Calculated properties

monoclinic HfO2, F_O-H_i pair, minimum-energy configuration at every charge state
functional: DFT-r2SCAN
remark: not checked against measurements
relaxation volume ΔV_rel of the -2 charge state, Fermi energy at the valence band edge: 7.4 Å3
relaxation volume for q = -2, EF at the CBM: 5.6 Å3
∂E^f/∂ε_biax, (001) plane, tensile ε > 0, q = -2, EF = VBM: -194 meV/%
dE^f/dε under [100] uniaxial tension, charge state -2, EF = EV: -138 meV/%

alpha-O2Te (P41212), Cl_O defect
functional: r²SCAN with HSE06 band edges
remark: such peaks were too low in GaN; this method missed its lab check on levels
luminescence band maximum for radiative capture of a hole by the defect with charge -1: 1.71 eV

the aqueous cleavage of the Ge-Si bond of GeH(SiH3)(OH)-SiH3 (a cluster model of SiGe) by HF, 3 further explicit waters, etchant at 1 mol/L, associative path
functional: LC-ωPBE-D3(BJ)/SMD//B3LYP-D4
remark: this method missed its lab check; ωB97M-V's barriers for Ge and SiGe are far above those from measured etch rates
largest free energy barrier at 25 °C measured from the reactants or any preceding minimum: 167.8 kJ/mol
decadic logarithm of the Eyring–Polanyi rate per bond in s⁻¹ at 25 °C with etchant at 1 mol dm⁻³: -16.6

Cu monomer on Mo(110) with a quarter of the first-layer atoms replaced by Si
functional: transition-state theory on RPBE with r²SCAN+rVV10's prefactor
remark: not checked against measurements; the added element's arrangement is assumed; the prefactor is assumed, and may be tenfold off
exchange rate per path with a surface atom at 25 °C: 0.13 s⁻¹
exchange rate per path with a surface atom at 100 °C: 61 s⁻¹
exchange rate per path with a surface atom at 250 °C: 70000 s⁻¹
exchange rate per path with a surface atom at 400 °C: 3.4e+06 s⁻¹

reaction Ir(C2H4)2(acac)* → Ir(C2H4)(acac)* + C2H4* on Ir(211), acac: acetylacetonate
functional: RPBE//rev-vdW-DF2
remark: it probably has a faster way to split; DFT didn't follow the whole path; the top lies below the separated reactants or products
ETS − EIS, with the adsorbed reactant as initial state: -0.04 eV
transition-state energy referenced to the vapour-phase reactant: -0.50 eV

polar orthorhombic (Pca21) Hf0.5Zr0.5O2 with Ti on 6.25% of the cation sites, clamped to the polar phase's (111) plane at +2% biaxial strain, in its own lowest orientation, one quasi-random Hf15Zr15Ti2O64 cell
functional: r²SCAN+rVV10
mean Ti charge state from Bader partitioning, positive for electron loss: 2.36 e
mean Hf charge state from Bader partitioning, positive for electron loss: 2.73 e
mean Zr charge state from Bader partitioning, positive for electron loss: 2.69 e
mean O charge state from Bader partitioning, positive for electron loss: -1.35 e

GaInO4Zn (P2/m), Li_Zn-H_i pair, Ga and Zn ordered in rows, charge +1, spin 1/2, about C1 symmetry, nucleus: Ga with 5 O at 1.85 to 2.11 Å, 1.97 Å from the atom with the most spin
functional: DD-PBE0 on HSE06 geometries
remark: the isotropic part lacks core polarization
⁶⁹Ga isotropic hyperfine coupling: -61.8 MHz
axial hyperfine coupling constant b of ⁶⁹Ga (with A∥ = a + 2b): -1.03 MHz

H-covered 4H-SiC(0001) with bilayer steps, apart from the reacting sites, reaction NH3(g) → NH2* + H* (dissociative adsorption) at two neighbouring atoms of a step's edge (bare C and bare C), surface supercell of 2.62 nm²
functional: rev-vdW-DF2//r²SCAN+rVV10
remark: r2SCAN+rVV10 missed its lab check on barriers; a spin crossing wasn't calculated
Ea from the adsorbed state: 0.18 eV
ΔETS with reactants at infinite separation as reference: -1.15 eV
reverse activation energy: 1.72 eV

methylated amorphous SiO2 (a model of SiOCH), with 2.8 Si-CH3 and 1.4 OH per nm², carrying the product of O-H* + Ru(C6H6)(chd) → O-Ru(C6H6)(chd·H)*, reaction Ru(C6H6)(chd·H)* + H2 → RuH(C6H6)(chd·H)* + H* (with that H on an atom that held the fragment), supercell area of 1.45 nm²
functional: HSE06-D3(BJ)//r²SCAN+rVV10
remark: not checked against measurements; a product has no bond to the surface, and might desorb; one patch of a glass that a learned potential made; other bonds change too; the slab may have a lower form
reaction energy from the separated reactants to the adsorbed products: -0.57 eV

Cu2O(100) with 5.6 bridging OH per nm² (a model of copper's native oxide), reaction [C4H9S]* + Ru(EtCp)2 → EtCp* + [C4H9S]Ru(EtCp) (Ru(EtCp)2 = bis(ethylcyclopentadienyl)ruthenium) at a full inhibitor layer of butanethiol (bound by BuSH + OH* → C4H9S* + H2O; 5.6 per nm²), less one molecule per cell,, 1.43 nm² cell, gas at 10 Pa
functional: transition-state theory on r²SCAN+rVV10
remark: not checked against measurements; a structure isn't fully relaxed; a surface atom is drawn up, over an unknown barrier; from a constrained structure, not a true saddle; with estimated vibrations
Arrhenius activation energy for reaction from the adsorbed state (250 °C): 4.90 eV
log10(ν / s⁻¹) of the reaction out of the adsorbed state at 250 °C: 14.0
log10 of the first-order rate constant for reaction of the adsorbed species, in s⁻¹, at 250 °C: -33.1
log10 of the reaction probability at 250 °C: -45.6

the fcc Cu(111) / about 10 Å of melt-quenched W2B / fcc Cu(111) junction, the lowest in energy of 3 small samples, listed from the bottom up, close-packed rows parallel, the two leads aligned
functional: DFT-r2SCAN
remark: a learned potential made the glass; the film has reacted with the leads
Bader charge per area on the lower Cu (positive = electron loss): -1.5 e/nm²
W2B net Bader charge per unit interface area: 1.4 e/nm²
upper copper net Bader charge per unit area: 0.1 e/nm²

CH2C on the Si/Ti-terminated (0001) surface of Ti5Si3
functional: optB88-vdW//rev-vdW-DF2
remark: the same calculation in rev-vdW-DF2 missed its lab check; the program warned about an electronic state
formation energy with CH4(g) and H2(g) as reference states: 1.35 eV

p(2×2) asymmetric-dimer model of clean Ge(100), one impact of a neutral 25 eV Ar atom, incident along the normal, on a line that passes 0.78 Å from Ge 3.0 Å below the top and 1.28 Å from Ge 4.4 Å below the top, slab at 0 K, depths below the host's highest atom, negative above it
functional: r²SCAN molecular dynamics
remark: one trajectory, not a mean
lattice kinetic energy of the slab at time 1.2 fs: 0.00 eV
lattice kinetic energy of the slab at time 7.1 fs: 0.00 eV
lattice kinetic energy of the slab at time 13 fs: 0.00 eV
lattice kinetic energy of the slab at time 19 fs: 0.00 eV
lattice kinetic energy of the slab at time 25 fs: 0.03 eV
lattice kinetic energy of the slab at time 31.5 fs: 0.20 eV

one Na atom on suspended single-layer 1H-WSe2 with two vertically aligned Se vacancies, one per face, TS for passing through the sheet
functional: r²SCAN+rVV10
distortion energy of the sheet: 4.06 eV

WSi2 (I4/mmm), free-standing 1.26 nm diameter [100] nanowire, 30 atoms per repeat, as W10Si20, 300 K, current along the wire
functional: PBEsol on rescaled r²SCAN geometries
remark: not checked against measurements
G_ball: 5.52 G₀
ballistic conductance normalised to cross-sectional area: 0.342 ×10¹⁵ S/m²
ballistic conductance per unit area relative to bulk: 2.52
conductivity ratio σ/σ_bulk assuming equal, constant relaxation times: 0.961

Ni2Si (Pnma), C_i defect, energetically preferred site, C with 2 Si and 4 Ni neighbors, CH4 as the C source, H2 released
functional: RPBE on rescaled r²SCAN geometries
remark: not checked against measurements
solution energy without ZPE correction: 4.06 eV
ΔE_sol (with r2SCAN ZPE correction): 3.53 eV

Al3Ni5 (Cmmm), V_NiV_Al, with b the longer of the a and b axes
functional: RPBE
remark: the same calculation in r2SCAN missed its lab check on diffusion in compounds; a lower path may exist
migration energy Em (∥ c): 1.01 eV
defect formation energy plus migration barrier along the c axis, stoichiometric crystal at 300 °C: 3.28 eV
migration energy along c, referenced to the lowest-energy metastable state on the migration path: 0.90 eV

the reaction CH2C(CH2)CHO* → CH2C(CH2)CO* + H* on Ru(0001)
functional: r²SCAN+rVV10//rev-vdW-DF2
remark: not checked against measurements
reaction energy at infinite separation of the adsorbed species: -0.25 eV

GaSb-I, H_i-H_i pair, minimum-energy configuration at every charge state
functional: DFT-HSE06
remark: not checked against measurements
formation energy relative to the unstrained crystal at -1.5% hydrostatic volume strain, defect charge 0: 34 meV
formation energy relative to the unstrained crystal at +1.5% hydrostatic volume strain, defect charge 0: -33 meV
formation energy relative to the unstrained crystal at -2% biaxial strain in the (001) plane, most stable orientation, defect charge 0: 54 meV
formation energy relative to the unstrained crystal at +2% biaxial strain in the (001) plane, most stable orientation, defect charge 0: -49 meV
change in defect formation energy at -1% strain under uniaxial stress along [110] for charge state 0, most favorable orientation: 13 meV
change in defect formation energy at +1% strain under uniaxial stress along [110] for charge state 0, most favorable orientation: -12 meV

gas-phase reaction Nb((CH3)3CN)(N(CH3)2)3 → Nb(N(CH3)2)3 + (CH3)3CN
functional: r²SCAN+rVV10//PBE0-D3(BJ)
remark: not checked against measurements; a species has a lower, rearranged form
ΔHr(T = 298 K): 529.2 kJ/mol

normal Si–Si bond in the vicinity of the Si(001)-SiO2 interface (model no. 2), 1.9 Å into the Si from interface 1, total charge 0, reaction: Si-Si + H2 → Si-H + H-Si
functional: HSE06 + transition-state theory with a kT/h prefactor
remark: one path at one site in one model; not checked against measurements
base-10 logarithm of the zero-point-corrected forward rate in s⁻¹ at 125 °C: -10.5
base-10 logarithm of the zero-point-corrected forward rate in s⁻¹ at 400 °C: -0.7
base-10 logarithm of the reverse rate constant (s⁻¹) including zero-point energy at 125 °C: -11.1
base-10 logarithm of the reverse rate constant (s⁻¹) including zero-point energy at 400 °C: -1.0

Co/Cl/Si(100)-(2×1) (single Co adatom, one Cl per dimer atom)
functional: rev-vdW-DF2
remark: the same calculation in r2SCAN+rVV10 missed its lab check on barriers; it lies within the top layers, so is no ordinary adatom; functionals disagree on its spin
lowest hopping diffusion barrier: 1.432 eV

hydrogen interstitial defect in amorphous In-Ga-Zn oxide of metal composition In:Ga:Zn = 4:1:1, 174-atom cell, configuration 6
functional: DFT-r2SCAN
remark: a learned potential made the glass; not checked against measurements; the RPA puts such levels lower in energy
energy below the CB edge at which the formation energies of the most stable +1 site and the most stable -1 site cross (hydride only for charge -1): -1.40 eV

adlayer of C2H5 on the Al termination of Al3Ta(110), A = 1.4 nm²
functional: r²SCAN+rVV10//rev-vdW-DF2
remark: not checked against measurements; the surface itself rearranges; at best metastable in rev-vdW-DF2; may be far too high, as forms that rebuild the surface were set aside
ΔEf per adsorbate at 9.3 nm^-2 vs. CH4(g) and H2(g), mean: 2.01 eV